Computed values

Crystal; Functional; Shortest Rh_ads–Rh_surf distance [angstrom]; Shortest C–Rh bond length between adsorbate and surface [angstrom]; r_max(Rh–C), adsorbate-internal bonds [angstrom]; Longest intra-adsorbate C-C bond length [angstrom]; d_C–O of the adsorbed species [angstrom]
Rh(CH2CHCH)(CO)2 adsorbed on the Rh(211) surface; rev-vdW-DF2; 2.68; 2.01; 2.29; 1.46; 1.18